PBE+D3(BJ) predicts that a 2D sheet of MoWSe3Te in Pmn21 (number of layers: 2) (remark: doubtful) has a directional harmonic mean hole mass ⟨1/m_h*⟩⁻¹ of 0.614 m_e.
DFT (PBEsol) predicts that natisite-type lithium titanium silicate has a directional harmonic mean hole mass ⟨1/m_h*⟩⁻¹ of 1.496 m_e.
PBEsol+D3(BJ) predicts that Sr3BaS6 in Imm2 has a directional harmonic mean hole mass ⟨1/m_h*⟩⁻¹ of 1.011 m_e, a maximum zone-centre phonon frequency ω_max of the modelled cell of 466.1 cm^-1 and a formation energy referenced to the I41md phases of Ba2S3 and Sr2S3 of 17.07 meV per atom.
DFT (PBEsol) predicts that NbBiAgLiO6 in R3 (remark: doubtful: the gap is so narrow that the bands may be inverted) has a directional harmonic mean hole mass ⟨1/m_h*⟩⁻¹ of 1.501 m_e.